Calculated properties

At the LC-ωPBE-D3(BJ)/SMD//B3LYP-D4 level, the Si(CH2OH)(OH)2-OSiH3 cluster (modelling a low-k film or a silane monolayer) undergoing Si-O bond cleavage by HF2⁻ in water (extra explicit waters: 3, etchant: 1 M, mechanism: associative) (remark: this method missed its lab check; the change with temperature is unreliable) shows a log10 of the Eyring rate per bond in s⁻¹ (80 °C, 1 mol/L of etchant) of 4.0.
At the r2SCAN-D4/SMD//B3LYP-D4 level, the oxidation of a model Si(100) site by H2SO5 in water (Si-Si bond of SiF2-Si, edge of a Si10 cage with H caps) (3 more explicit waters, c(etchant) = 1 mol/L, etchant preassembled, oxidation in multiple steps) (remark: this method missed its lab check; the change with temperature is unreliable) shows a log10 of the Eyring rate per bond in s⁻¹ (80 °C, 1 mol/L of preassociated etchant) of 0.9 and a log10 of the Eyring rate per bond in s⁻¹ (130 °C, 1 mol/L of preassociated etchant) of 1.1.
At the r2SCAN-D4/SMD//B3LYP-D4 level, Si(OSiH3)(OH)F–OSiH3 + H2O (aqueous Si–O cleavage assisted by NH3, SiO2 cluster model) (extra explicit waters: 3, etchant: 1 M, mechanism: associative) (remark: this method missed its lab check; the change with temperature is unreliable) shows a log10 of the Eyring rate per bond in s⁻¹ (80 °C, 1 mol/L of etchant) of 5.4.
According to r2SCAN-D4/SMD//B3LYP-D4, aqueous-phase scission of the tantalum–oxygen bond in TaO(OH)2-OTaO(OH)2 (a molecular model for Ta2O5) by H3PO4 (no additional explicit H2O molecules, 1 mol/L etchant, path in which the incoming group first binds to the metal) (remark: this method missed its lab check; the change with temperature is unreliable; the metal has fewer neighbors than in many solids, so may react far more easily than its film; the metal may hold too few waters; ωB97M-V's barriers on metals are below measured ones; forms with a further bridge, which can be much lower, were left out) has a log10 of the Eyring rate per bond in s⁻¹ (80 °C, 1 mol/L of etchant) of 3.5 and a log10 of the Eyring rate per bond in s⁻¹ (160 °C, 1 mol/L of etchant) of 5.0.
According to r2SCAN-D4/SMD//B3LYP-D4, the aqueous cleavage of the Ta-O bond of TaO(OH)2-OTaO(OH)2 (a cluster model of Ta2O5) by acid hydrolysis with H3O⁺ (6 further explicit waters, etchant at 1 mol/L, hydrolysis) (remark: this method missed its lab check; the change with temperature is unreliable; the metal has fewer neighbors than in many solids, so may react far more easily than its film; the metal may hold too few waters; ωB97M-V's barriers on metals are below measured ones; forms with a further bridge, which can be much lower, were left out) has a log10 of the Eyring rate per bond in s⁻¹ (80 °C, 1 mol/L of etchant) of 3.2 and a log10 of the Eyring rate per bond in s⁻¹ (160 °C, 1 mol/L of etchant) of 5.0.
According to PBE0-D3(BJ)/SMD//B3LYP-D4, Ge-Ge bond cleavage in GeH2(OH)-GeH3 (a cluster model of germanium) by NH2O⁻ in aqueous solution (extra explicit waters: 3, etchant: 1 M, mechanism: associative) (remark: this method missed its lab check; the change with temperature is unreliable; ωB97M-V's barriers for Ge and SiGe are far above those from measured etch rates) has a log10 of the Eyring rate per bond in s⁻¹ (80 °C, 1 mol/L of etchant) of 0.1.
At the DLPNO-CCSD(T)/CBS//B3LYP-D4 plus ωB97M-V/SMD solvation level, the aqueous cleavage of the Si-N bond of SiF3-NHCH3 (a cluster model of SiCN) by HF (3 further explicit waters, etchant at 1 mol/L, associative path) (remark: this method missed its lab check; the change with temperature is unreliable; ωB97M-V's Si-N barriers are far below those from measured etch rates) shows a log10 of the Eyring rate per bond in s⁻¹ (80 °C, 1 mol/L of etchant) of 0.4.
At the LC-ωPBE-D3(BJ)/SMD//B3LYP-D4 level, the cleavage of the Ga–O bond by aqueous F⁻ in the GaCl2(H2O)-OGa(OH)2(H2O) cluster model of Ga2O3 (plus 3 explicit H2O, etchant conc. 1 M, route beginning with attachment of the incoming group to the metal) (remark: this method missed its lab check; the change with temperature is unreliable; the metal has fewer neighbors than in many solids, so may react far more easily than its film; the metal may hold too few waters; ωB97M-V's barriers on metals are below measured ones; forms with a further bridge, which can be much lower, were left out) shows a log10 of the Eyring rate per bond in s⁻¹ (80 °C, 1 mol/L of etchant) of 7.5.
At the ωB97M-V/SMD//B3LYP-D4 level, In-As bond breaking by H2O in the water-solvated In(OH)2(H2O)-AsH2 cluster model of InAs (hydrolysis in pure H₂O, 3 explicit waters in addition to the reactants) (remark: this method missed its lab check; the metal has fewer neighbors than in many solids, so may react far more easily than its film; the metal may hold too few waters; ωB97M-V's barriers on metals are below measured ones) shows a log10 of the Eyring rate per bond in s⁻¹ (25 °C, in pure water) of -5.6.
At the r2SCAN-D4/SMD//B3LYP-D4 level, the aqueous cleavage of the Si-O bond of SiF3-OAl(OH)3⁻ (a cluster model of a silicate of Al) by water (3 further explicit waters, in pure water, associative path) (remark: this method missed its lab check; the change with temperature is unreliable; the metal has fewer neighbors than in many solids, so may react far more easily than its film; the metal may hold too few waters; forms with a further bridge, which can be much lower, were left out) shows a log10 of the Eyring rate per bond in s⁻¹ (80 °C, in pure water) of 5.0 and a log10 of the Eyring rate per bond in s⁻¹ (160 °C, in pure water) of 4.5.
According to DLPNO-CCSD(T)/CBS//B3LYP-D4 plus ωB97M-V/SMD solvation, HF2⁻-induced Si–Si cleavage of Si(SiH3)(OH)2-SiH3 in water (cluster model for Si) (1 extra explicit H2O, etchant concentration 1 mol/L, stepwise via adduct) (remark: this method missed its lab check; the change with temperature is unreliable; with so few waters the barrier may be far off) has a log10 of the Eyring rate per bond in s⁻¹ (80 °C, 1 mol/L of etchant) of 3.0.
At the ωB97M-V/C-PCM//B3LYP-D4 level, neutral-water cleavage of the Si-Si bond in SiH3-SiH3, a cluster model for silicon, in the aqueous phase (microsolvated with 1 extra H2O, in neat H2O, adduct-free direct route) (remark: this method missed its lab check; the change with temperature is unreliable) shows a log10 of the Eyring rate per bond in s⁻¹ (80 °C, in pure water) of -11.4 and a log10 of the Eyring rate per bond in s⁻¹ (160 °C, in pure water) of -8.0.